compound & symmetry & case & measured & functional & strong-absorption edge at α = 10 × 10⁴ cm⁻¹ [eV] & reflectance R at λ = 589 nm [%] & n(589 nm) & optical constant k at λ = 589 nm & n(193 nm) & optical constant k at λ = 193 nm \\
\hline
gallium dibromide (GaBr$_{2}$) & C2/m & under 3 GPa & - & r2SCAN+rVV10 & 3.361 & 15.69 & 2.312 & 0.000 & 2.155 & 1.027 \\
stannite copper zinc germanium sulfide & - & under uniaxial strain of +1% in the [001] direction & unstrained Cu2ZnGeS4 (phase not stated): refractive index 2.65 (at 886 nm, at photon energy 1.4 eV) & r2SCAN & 1.873 & 26.48 & 2.985 & 0.601 & 2.469 & 1.541 \\
CdTiO3 & Pnma & - & - & B3PW91 & 4.300 & 16.81 & 2.390 & 0.000 & 1.723 & 1.429 \\
TiCa$_{4}$Ba$_{2}$O$_{8}$ & I4/mmm & at the lattice parameters of Ba$_{2}$Sr$_{4}$TiO$_{8}$ & - & PBEsol & 3.336 & 14.21 & 2.210 & 0.000 & 2.060 & 0.875 \\
C$_{2}$H$_{3}$AuClN & P2$_{1}$/m & - & - & DD-PBE0 & 5.763 & 8.528 & 1.825 & 0.000 & 2.372 & 0.718 \\
AgGaTe2 & P-4m2 & - & AgGaTe2 (chalcopyrite, I-42d): refractive index 3.3 & r2SCAN & 1.443 & 27.11 & 2.987 & 0.703 & 1.552 & 2.238 \\
Al$_{2}$Ga$_{2}$ZnMgO$_{8}$ & Imm2 & -1.5% (001) biaxial strain & - & r2SCAN & 5.458 & 8.423 & 1.818 & 0.000 & 2.038 & 0.259 \\
CdPbSe$_{2}$ & Pmc2$_{1}$ & - & - & SCAN0 & 3.522 & 20.08 & 2.624 & 0.000 & 1.737 & 1.997 \\
AlLaSe$_{2}$ & Cm & under 3 GPa & - & r2SCAN & 1.392 & 43.20 & 3.990 & 1.789 & 2.036 & 2.210 \\
cubic double perovskite strontium aluminum tantalate & - & - & - & HLE17 & 4.543 & 12.53 & 2.096 & 0.000 & 1.432 & 0.659 \\
Al$_{2}$SeSCl$_{2}$ & Pm & under uniaxial strain of +2.4% in the [010] direction & - & rev-vdW-DF2 & 4.165 & 14.48 & 2.228 & 0.000 & 1.885 & 1.492 \\
Ca$_{2}$TlKBr$_{6}$ & R3 & - & - & PBEsol & 4.367 & 11.28 & 2.011 & 0.000 & 1.613 & 1.351 \\